Q: What does RPBE give for the Cu vacancy on fcc Cu(331) (ideal cut) (remark: not checked against measurements)?
A: The E$_f$ (relative to bulk) is 0.24 eV.

Q: What does optB88-vdW//rev-vdW-DF2 give for CH$_3$C(CH$_2$)(CH$_3$)N adsorbed on the W (110) facet (remark: the same calculation in rev-vdW-DF2 missed its lab check)?
A: The formation energy E$_f$ with respect to gaseous CH$_4$, NH$_3$ and H$_2$ is 0.99 eV.

Task: estimate the r²SCAN+rVV10//rev-vdW-DF2 result for Sc(cyclo[CCHCHCHCH])CpCl adsorbed on Al/Sc-terminated Al3Sc(111) (remark: the same calculation in rev-vdW-DF2 missed its lab check).
Answer: formation energy referenced to solid Sc and gas-phase CH$_4$, HCl and H$_2$ 6.99 eV

Task: estimate the RPBE//rev-vdW-DF2 result for NH$_2$(ads) on CH$_2$CHCHCH$_2$-precovered Ru(0001) with a CH$_2$CHCHCH$_2$ areal density of 2.0 × 10^14 cm⁻² (slab cell with a surface area of 1.02 nm²) (remark: the same calculation in rev-vdW-DF2 missed its lab check on clean surfaces).
Answer: formation energy w.r.t. NH$_3$(g) + H$_2$(g) 0.02 eV and shift in adsorption energy vs. the clean surface (positive if weaker) 0.21 eV

Q: What does r²SCAN give for interstitial H atom in the vicinity of the a-HfO$_2$/a-SiO$_2$ interface (d = 2.3 Å from interface 2 into a-SiO$_2$, bonding: 1 O (q = +1), 1 Si (q = -1), E$_F$ = VBM of a-HfO$_2$, reference: molecular H$_2$) (remark: one site in one model; its depth differs with its charge; not checked against measurements)?
A: The formation energy, charge state +1 is -2.64 eV.

Task: estimate the HISS result for interstitial H atom in the vicinity of the a-HfO$_2$/a-In$_3$GaZn$_2$O$_8$ interface (a-HfO$_2$, 0.1 Å from interface 2, 1 O (q = +1) or 1 Hf + 1 In (q = -1) neighbors, E$_F$ at a-In$_3$GaZn$_2$O$_8$ VBM, chemical potential from the H$_2$ molecule) (remark: one site in one model; not checked against measurements).
Answer: formation energy, charge state +1 -3.37 eV and formation energy, charge state 0 2.60 eV

Q: What does r²SCAN+rVV10//rev-vdW-DF2 give for RuCl(CO) adsorbed on Al-terminated RuAl(100) precovered with 5.6 C per nm² (1.07 nm² cell) (remark: the same calculation in rev-vdW-DF2 missed its lab check on clean surfaces; the surface itself rearranges; the layer rearranges into a higher form than its reference, and a lower one may exist)?
A: The formation energy with Ru(s), CH$_4$(g), H$_2$O(g), HCl(g) and H$_2$(g) as reference species is 0.06 eV and the shift in adsorption energy vs. the clean surface (positive if weaker) is -0.47 eV.

Q: What does optB88-vdW//rev-vdW-DF2 give for Mo(CO)2* on N-precovered Mo(110), 10.7 N nm⁻² (1.12 nm² cell) (remark: the same calculation in rev-vdW-DF2 missed its lab check on clean surfaces; the surface itself rearranges; the layer has a lower arrangement that the search missed)?
A: The formation energy referenced to solid Mo and gas-phase CH$_4$, H$_2$O and H$_2$ is 2.88 eV and the shift in adsorption energy vs. the clean surface (positive if weaker) is 1.01 eV.

Q: What does RPBE//rev-vdW-DF2 give for Rh(CH$_3$)(CO)$_2$ adsorbed on the Rh (111) facet (remark: the same calculation in rev-vdW-DF2 missed its lab check)?
A: The formation energy referenced to solid Rh and gas-phase CH$_4$, H$_2$O and H$_2$ is 4.22 eV.

Q: What does r²SCAN+rVV10//rev-vdW-DF2 give for SiHCl2 adsorbed on Si-terminated tetragonal MoSi2(112) precovered with 19.4 Mo per nm² (1.24 nm² cell) (remark: the same calculation in rev-vdW-DF2 missed its lab check on clean surfaces; a pose with a barely broken bond is lower; an adsorbed state may be short-lived)?
A: The formation energy E$_f$ with respect to gaseous HCl, SiH$_4$ and H$_2$ is -4.62 eV.

Task: estimate the RPBE//rev-vdW-DF2 result for the CH$_2$CC adsorbate on (021)-oriented C49 TiSi$_2$ terminated by its Si plane (lattice constants a < c < b) (remark: the same calculation in rev-vdW-DF2 missed its lab check).
Answer: formation energy w.r.t. CH$_4$(g) + H$_2$(g) 4.68 eV

Q: What does r²SCAN+rVV10//rev-vdW-DF2 give for CH$_3$N(C)CH$_2$CH$_2$NCH$_3$ on Al/Ni-terminated NiAl(110) (remark: the same calculation in rev-vdW-DF2 missed its lab check)?
A: The formation energy E$_f$ with respect to gaseous CH$_4$, NH$_3$ and H$_2$ is 6.14 eV.

Task: estimate the HISS result for oxygen interstitial (O_i) in amorphous In-Ga oxide with In:Ga = 1:1 (at a site where it rests at charge 0 as a peroxide ion, with O bonded to Ga at 1.96 Å, Ga at 2.01 Å, and O bonded to Ga at 1.89 Å, Fermi level at the conduction band minimum, against ½O2) (remark: a learned potential made the glass; not checked against measurements, and a related check on crystals missed; one site in one model).
Answer: formation energy of the defect in the 0 charge state 1.06 eV and formation energy of the defect in the -2 charge state -1.57 eV

Q: What does r²SCAN give for N_O in amorphous In-Ga oxide (In:Ga = 3:1) (mean over sites, Fermi level at the conduction band minimum, against ½N$_2$ and ½O$_2$) (remark: a learned potential made the glass; not checked against measurements, and a related check on crystals missed)?
A: The formation energy of the defect in the +1 charge state is 5.00 eV and the formation energy of the defect in the -1 charge state is 4.32 eV.

Task: estimate the DD-PBE0 result for one extra H2O molecule (intact or dissociated into two OH groups) in amorphous In-Ga-Zn-O (In:Ga:Zn = 1:4:1) (at a site beside a void where it rests at charge 0 as two hydroxyls, with O bonded to Ga at 1.90 Å, Zn at 2.08 Å, In at 2.38 Å, and O bonded to Zn at 1.96 Å, Zn at 2.11 Å, In at 2.28 Å, Fermi level at the conduction band minimum, against water vapour) (remark: a learned potential made the glass; not checked against measurements, and a related check on crystals missed; without dispersion; one site in one model; includes a lasting rearrangement of the glass).
Answer: formation energy of the defect in the 0 charge state -0.56 eV

Task: estimate the HSE06 (relaxed in HSE06) result for one N atom replacing one O atom in amorphous In-Ga-Zn oxide (In:Ga:Zn atomic ratio 2:1:3) (E$_F$ = E$_C$, referenced to ½N$_2$ and ½O$_2$, O site with neighbors In (2.10 Å), In (2.10 Å), Zn (2.17 Å) and In (2.26 Å) in the pristine host) (remark: a learned potential made the glass; not checked against measurements, and a related check on crystals missed; one site in one model).
Answer: formation energy of the defect in the +1 charge state 5.32 eV, formation energy of the defect in the 0 charge state 4.79 eV and formation energy of the defect in the -1 charge state 4.27 eV

Task: estimate the RPBE//rev-vdW-DF2 result for NbF2 adsorbed on Si-terminated NbSi2(10-12) (remark: the same calculation in rev-vdW-DF2 missed its lab check; the surface itself rearranges).
Answer: formation energy relative to Nb(s), HF(g) and H$_2$(g) -2.42 eV

Task: estimate the optB88-vdW//rev-vdW-DF2 result for cyclo-[CH(SiCl)CHCHCHCH] on Si-terminated NiSi$_2$(111) (remark: the same calculation in rev-vdW-DF2 missed its lab check).
Answer: ΔE$_{form}$ (ref. HCl(g), SiH$_4$(g), CH$_4$(g), H$_2$(g)) 3.94 eV

Task: estimate the DD-PBE0 result for O$_2$ as a molecular interstitial in a low-density model of amorphous InGaZnO$_4$ at 5.24 g/cm³ (for E$_F$ at the CB minimum and a reservoir of O$_2$ gas, at the edge of a void where it settles at charge 0 as triplet O$_2$, one O having zero metal coordination and its partner attached to Zn at 2.40 Å) (remark: a learned potential made the glass; not checked against measurements, and a related check on crystals missed; without dispersion; one site in one model).
Answer: formation energy of the defect in the 0 charge state 0.19 eV, formation energy of the defect in the -1 charge state -0.90 eV and formation energy of the defect in the -2 charge state -1.55 eV

Task: estimate the r²SCAN+rVV10//rev-vdW-DF2 result for CH$_3$N(C)CH$_2$CNCH$_3$ adsorbed on the Co (0001) facet (remark: the same calculation in rev-vdW-DF2 missed its lab check).
Answer: formation energy E$_f$ with respect to gaseous CH$_4$, NH$_3$ and H$_2$ 5.83 eV

Q: What does RPBE//rev-vdW-DF2 give for incoming O atom adsorbed on Ir(111) with 9.7 O per nm² already on the surface (slab cell with a surface area of 1.03 nm²) (remark: the same calculation in rev-vdW-DF2 missed its lab check on clean surfaces; the search may have missed a lower arrangement of the layer)?
A: The formation energy w.r.t. H$_2$O(g) + H$_2$(g) is 2.12 eV and the shift in adsorption energy vs. the clean surface (positive if weaker) is 1.27 eV.

Task: estimate the r²SCAN result for Cl on O's site in amorphous In-Ga-Zn oxide (In:Ga:Zn = 3:2:1) (at an O site originally bonded to Ga at 1.89 Å, Zn at 1.94 Å, In at 2.18 Å, In at 2.49 Å, Fermi level at the conduction band minimum, against ½Cl2 and ½O2) (remark: a learned potential made the glass; not checked against measurements; one site in one model; in a larger cell the conduction band may take its electrons).
Answer: formation energy of the defect in the -1 charge state 4.76 eV

Task: estimate the r²SCAN result for one N atom replacing one O atom in amorphous In-Ga-Zn oxide (In:Ga:Zn atomic ratio 5:1:6) (O position with first-shell Zn at 2.02, 2.03 Å and In at 2.17, 2.19 Å in the undefected host, E$_F$ at the CB minimum, (1/2)N$_2$ and (1/2)O$_2$ as energy references) (remark: a learned potential made the glass; not checked against measurements, and a related check on crystals missed; one site in one model; in a larger cell the conduction band may take its electrons).
Answer: formation energy of the defect in the -1 charge state 4.56 eV

Task: estimate the optB88-vdW//rev-vdW-DF2 result for Ta(N(CH3)2)(NH2) adsorbed on N-terminated ε-TaN(10-11) (remark: the same calculation in rev-vdW-DF2 missed its lab check).
Answer: formation energy referenced to solid Ta and gas-phase CH$_4$, NH$_3$ and H$_2$ -0.90 eV

Task: estimate the rev-vdW-DF2 result for COOH on Al-terminated Al$_3$Ti(110) (remark: this method missed its lab check).
Answer: formation energy E$_f$ with respect to gaseous H$_2$O, CH$_4$ and H$_2$ 1.42 eV

Q: What does optB88-vdW//rev-vdW-DF2 give for TiCpNCl3 adsorbed on N/Ti-terminated TiN(100) (remark: the same calculation in rev-vdW-DF2 missed its lab check)?
A: The formation energy with Ti(s), CH$_4$(g), HCl(g), NH$_3$(g) and H$_2$(g) as reference species is -1.98 eV.

Q: What does r²SCAN give for oxygen interstitial (O_i) in amorphous Ga-Zn oxide with Ga:Zn = 1:1 (site where it relaxes to a peroxide ion in the 0 charge state, one O coordinated to Zn at 1.96 and 1.98 Å, the other to Ga at 1.91 Å and Zn at 2.17 Å, Fermi level at the CBM, relative to ½O$_2$) (remark: a learned potential made the glass; not checked against measurements, and a related check on crystals missed; a single hole may be bound too weakly; one site in one model)?
A: The formation energy of the defect in the -1 charge state is -0.31 eV.

Task: estimate the RPBE//rev-vdW-DF2 result for Ti(CH3CH(CH3)O)(CH3C(CH3)O) adsorbed on Si/Ti-terminated Ti5Si3(0001) (remark: the same calculation in rev-vdW-DF2 missed its lab check; its magnetic state may differ from rev-vdW-DF2's; the program warned about an electronic state).
Answer: formation energy referenced to solid Ti and gas-phase CH$_4$, H$_2$O and H$_2$ 2.77 eV

Task: estimate the DD-PBE0 result for interstitial O in amorphous In-Ga-Zn oxide (In:Ga:Zn = 1:2:1) (at a site where it rests at charge 0 as a peroxide ion, with O bonded to Ga at 1.97 Å, Zn at 2.06 Å, and O bonded to In at 2.15 Å, In at 2.16 Å, Fermi level at the conduction band minimum, against ½O2) (remark: a learned potential made the glass; not checked against measurements, and a related check on crystals missed; a single hole may be bound too weakly; one site in one model).
Answer: formation energy of the defect in the -1 charge state 0.15 eV

Task: estimate the HISS result for one F atom replacing one O atom in amorphous In-Ga-Zn oxide (In:Ga:Zn atomic ratio 1:1:4) (O site coordinated by one Ga (1.84 Å), two Zn (1.99, 2.25 Å) and one In (2.18 Å) in the pristine host, Fermi level at CBM, relative to ½F$_2$ and ½O$_2$) (remark: a learned potential made the glass; not checked against measurements; one site in one model).
Answer: formation energy of the defect in the +1 charge state -0.19 eV

Task: estimate the r²SCAN+rVV10//rev-vdW-DF2 result for Hf(NH3)CpCl2 adsorbed on Hf/N-terminated HfN(100) (remark: the same calculation in rev-vdW-DF2 missed its lab check; the program warned about an electronic state; some starts fell apart, so it may be short-lived).
Answer: formation energy with Hf(s), CH$_4$(g), HCl(g), NH$_3$(g) and H$_2$(g) as reference species -1.02 eV

Task: estimate the r²SCAN+rVV10//rev-vdW-DF2 result for adsorbed CHCHCC on the Si-terminated (011) facet of PtSi (axes chosen so that b < a < c) (remark: the same calculation in rev-vdW-DF2 missed its lab check).
Answer: formation energy w.r.t. CH$_4$(g) + H$_2$(g) 6.12 eV